DFT results

According to phonons alone in r2SCAN, at 300 K, YCu2Ge2 in I4/mmm has an electron λ_mfp (300 K, r2SCAN, any SOC correction applied) of 13.9 nm and a resistivity due to phonon scattering at room temperature, calculated with the r2SCAN functional and any correction for spin-orbit interaction of 14.08 micro-ohm cm.
At the phonons alone in r2SCAN, at 300 K level, BaRh2B2 in I4/mmm shows an electron λ_mfp (300 K, r2SCAN, any SOC correction applied) of 12.5 nm and a resistivity due to phonon scattering at room temperature, calculated with the r2SCAN functional and any correction for spin-orbit interaction of 24.94 micro-ohm cm.
At the phonons alone in r2SCAN, at 300 K level, Y₄N₃ in R-3m shows an electron λ_mfp (300 K, r2SCAN, any SOC correction applied) of 10.9 nm and an electron-phonon resistivity ρ_e-ph at room temperature of 29.69 micro-ohm cm.
According to phonons alone in r2SCAN, at 300 K, Sc₈C₂N₃ in C2/m has an electron λ_mfp (300 K, r2SCAN, any SOC correction applied) of 10.2 nm and a resistivity due to phonon scattering at room temperature, calculated with the r2SCAN functional and any correction for spin-orbit interaction of 31.41 micro-ohm cm.
According to phonons alone in r2SCAN, at 300 K, YMgAg in P-62m has an electron λ_mfp (300 K, r2SCAN, any SOC correction applied) of 5.2 nm and a resistivity due to phonon scattering at room temperature, calculated with the r2SCAN functional and any correction for spin-orbit interaction of 34.20 micro-ohm cm.
According to phonons alone in r2SCAN, at 300 K, WC-type VN has an electron λ_mfp (300 K, r2SCAN, any SOC correction applied) of 38.5 nm and an electron-phonon resistivity ρ_e-ph at room temperature of 19.77 micro-ohm cm. Experiment gives VN (fcc, Fm-3m) a resistivity of 85 μΩ cm.
According to the Boltzmann equation for a metal (on r2SCAN's electron-phonon coupling, with PBEsol's spin-orbit correction), CaPtP in P-6m2 has an electron λ_mfp (300 K, r2SCAN, any SOC correction applied) of 5.6 nm, a resistivity due to phonon scattering at room temperature, calculated with the r2SCAN functional and any correction for spin-orbit interaction of 23.88 micro-ohm cm, a ρ(300 K) for 8 nm × 8 nm wire (r2SCAN, SOC-corrected where applicable) of 24.6 micro-ohm cm, a Drude momentum relaxation time of electrons at room temperature in r2SCAN, with any spin-orbit coupling correction included of 6.8 fs, an electrical resistivity anisotropy ratio (max/min) of 8.25 and a phonon contribution to the resistivity at room temperature along the best-conducting axis of 16.88 micro-ohm cm.
According to phonons alone in r2SCAN, at 300 K, Zr₂InC MAX phase has an electron λ_mfp (300 K, r2SCAN, any SOC correction applied) of 14.3 nm and a resistivity due to phonon scattering at room temperature, calculated with the r2SCAN functional and any correction for spin-orbit interaction of 15.62 micro-ohm cm.
According to phonons alone in r2SCAN, at 300 K, CaCu5-type SrCu₅ has an electron λ_mfp (300 K, r2SCAN, any SOC correction applied) of 12.3 nm and a resistivity due to phonon scattering at room temperature, calculated with the r2SCAN functional and any correction for spin-orbit interaction of 10.36 micro-ohm cm.
According to phonons alone in r2SCAN, at 300 K, rock-salt YSe in Fm-3m has an electron λ_mfp (300 K, r2SCAN, any SOC correction applied) of 3.0 nm and an electron-phonon resistivity ρ_e-ph at room temperature of 37.09 micro-ohm cm.
According to phonons alone in r2SCAN, at 300 K, orthorhombic CaNbO₃ has an electron λ_mfp (300 K, r2SCAN, any SOC correction applied) of 6.7 nm and an electron-phonon resistivity ρ_e-ph at room temperature of 23.20 micro-ohm cm.
At the phonons alone in r2SCAN, at 300 K level, ScZrAs₂ in I4₁/amd shows an electron λ_mfp (300 K, r2SCAN, any SOC correction applied) of 6.1 nm and an electron-phonon resistivity ρ_e-ph at room temperature of 27.55 micro-ohm cm.
At the phonons alone in r2SCAN, at 300 K level, Y3P2Se in P-3m1 shows an electron λ_mfp (300 K, r2SCAN, any SOC correction applied) of 17.2 nm and an electron-phonon resistivity ρ_e-ph at room temperature of 15.97 micro-ohm cm.
According to the Boltzmann equation for a metal (on r2SCAN's electron-phonon coupling, with PBEsol's spin-orbit correction), Sc2Hf3N4 in P-3m1 has an electron λ_mfp (300 K, r2SCAN, any SOC correction applied) of 4.8 nm, an electron-phonon resistivity ρ_e-ph at room temperature of 53.39 micro-ohm cm, a ρ(300 K) for 8 nm × 8 nm wire (r2SCAN, SOC-corrected where applicable) of 78.9 micro-ohm cm, a Drude momentum relaxation time of electrons at room temperature in r2SCAN, with any spin-orbit coupling correction included of 10.0 fs, a ρ_max/ρ_min over directions (r2SCAN, SOC-corrected where applicable) of 1.08 and a ρ_ph(300 K) along the best-conducting direction (r2SCAN, SOC-corrected where applicable) of 50.61 micro-ohm cm.
According to phonons alone in r2SCAN, at 300 K, Ti₅Si₃ in P6₃/mcm has an electron λ_mfp (300 K, r2SCAN, any SOC correction applied) of 4.8 nm and an electron-phonon resistivity ρ_e-ph at room temperature of 46.14 micro-ohm cm. Experiment gives it a resistivity of 55 μΩ cm (298 K).
At the phonons alone in r2SCAN, at 300 K level, YZr2N3 in I4/mmm shows an electron λ_mfp (300 K, r2SCAN, any SOC correction applied) of 5.2 nm and an electron-phonon resistivity ρ_e-ph at room temperature of 22.60 micro-ohm cm.
According to the Boltzmann equation for a metal (on r2SCAN's electron-phonon coupling, with PBEsol's spin-orbit correction), HfTiCu in P4/nmm has an electron λ_mfp (300 K, r2SCAN, any SOC correction applied) of 5.9 nm, an electron-phonon resistivity ρ_e-ph at room temperature of 38.00 micro-ohm cm, a ρ(300 K) for 8 nm × 8 nm wire (r2SCAN, SOC-corrected where applicable) of 50.7 micro-ohm cm, a Drude momentum relaxation time of electrons at room temperature in r2SCAN, with any spin-orbit coupling correction included of 14.0 fs, a ρ_max/ρ_min over directions (r2SCAN, SOC-corrected where applicable) of 2.30 and a ρ_ph(300 K) along the best-conducting direction (r2SCAN, SOC-corrected where applicable) of 30.85 micro-ohm cm.
According to the Boltzmann equation for a metal (on r2SCAN's electron-phonon coupling, with PBEsol's spin-orbit correction), LiIr in P-6m2 has an electron λ_mfp (300 K, r2SCAN, any SOC correction applied) of 7.0 nm, a resistivity due to phonon scattering at room temperature, calculated with the r2SCAN functional and any correction for spin-orbit interaction of 16.21 micro-ohm cm, a ρ(300 K) for 8 nm × 8 nm wire (r2SCAN, SOC-corrected where applicable) of 16.2 micro-ohm cm, a Drude momentum relaxation time of electrons at room temperature in r2SCAN, with any spin-orbit coupling correction included of 9.6 fs, an electrical resistivity anisotropy ratio (max/min) of 98.72 and a phonon contribution to the resistivity at room temperature along the best-conducting axis of 10.86 micro-ohm cm.
According to phonons alone in r2SCAN, at 300 K, CaLaN4 in C2 has an electron λ_mfp (300 K, r2SCAN, any SOC correction applied) of 5.2 nm and an electron-phonon resistivity ρ_e-ph at room temperature of 23.47 micro-ohm cm.
According to phonons alone in r2SCAN, at 300 K, YMgAl in P-62m has an electron λ_mfp (300 K, r2SCAN, any SOC correction applied) of 20.7 nm and an electron-phonon resistivity ρ_e-ph at room temperature of 36.03 micro-ohm cm.
According to the Boltzmann equation for a metal (on r2SCAN's electron-phonon coupling, with PBEsol's spin-orbit correction), IrAuIn4 in P4/mmm has an electron λ_mfp (300 K, r2SCAN, any SOC correction applied) of 10.0 nm, an electron-phonon resistivity ρ_e-ph at room temperature of 12.16 micro-ohm cm, a ρ(300 K) for 8 nm × 8 nm wire (r2SCAN, SOC-corrected where applicable) of 23.7 micro-ohm cm, a Drude momentum relaxation time of electrons at room temperature in r2SCAN, with any spin-orbit coupling correction included of 10.4 fs, a ρ_max/ρ_min over directions (r2SCAN, SOC-corrected where applicable) of 1.25 and a ρ_ph(300 K) along the best-conducting direction (r2SCAN, SOC-corrected where applicable) of 11.34 micro-ohm cm.
According to phonons alone in r2SCAN, at 300 K, PrCoBN in P4/nmm has an electron λ_mfp (300 K, r2SCAN, any SOC correction applied) of 10.3 nm and an electron-phonon resistivity ρ_e-ph at room temperature of 32.55 micro-ohm cm.
According to the Boltzmann equation for a metal (on r2SCAN's electron-phonon coupling, with PBEsol's spin-orbit correction), Sc2WC2 in C2/c has an electron λ_mfp (300 K, r2SCAN, any SOC correction applied) of 6.1 nm, an electron-phonon resistivity ρ_e-ph at room temperature of 36.29 micro-ohm cm, a ρ(300 K) for 8 nm × 8 nm wire (r2SCAN, SOC-corrected where applicable) of 54.7 micro-ohm cm, a Drude momentum relaxation time of electrons at room temperature in r2SCAN, with any spin-orbit coupling correction included of 15.7 fs, a ρ_max/ρ_min over directions (r2SCAN, SOC-corrected where applicable) of 1.38 and a ρ_ph(300 K) along the best-conducting direction (r2SCAN, SOC-corrected where applicable) of 30.25 micro-ohm cm.
At the the Boltzmann equation for a metal (on r2SCAN's electron-phonon coupling, with PBEsol's spin-orbit correction) level, Hf₆IrSb₂ in P-62m shows an electron λ_mfp (300 K, r2SCAN, any SOC correction applied) of 3.7 nm, a resistivity due to phonon scattering at room temperature, calculated with the r2SCAN functional and any correction for spin-orbit interaction of 51.94 micro-ohm cm, a ρ(300 K) for 8 nm × 8 nm wire (r2SCAN, SOC-corrected where applicable) of 24.8 micro-ohm cm, a Drude relaxation time at room temperature of 7.82 fs, a ρ_max/ρ_min over directions (r2SCAN, SOC-corrected where applicable) of 7.51 and a ρ_ph(300 K) along the best-conducting direction (r2SCAN, SOC-corrected where applicable) of 21.92 micro-ohm cm.